Task: estimate the HSE06 at r2SCAN's lattice result for P on Si's site in 4H-SiC (P63mc) (4H polytype, charge +1, C3v symmetry).
Answer: mean separation of the defect's phosphorus atom from 4 neighbouring carbon atoms 1.819 Å